Simulation summary

| Crystal | Space group | Method | Threshold photon energy ħω_ib for interband absorption [eV] | Solar absorptance α$_{s}$ (opaque) [%] | Luminous transmittance of a 10 nm thick film [%] | Width of the hyperbolic frequency range [eV] | Mean interband ε″ (800–2500 nm) |
|---|---|---|---|---|---|---|---|
| Sc4C7 | P21/c | r2SCAN | 0.50 | 60 | 31 | 0.00 | 6.4 |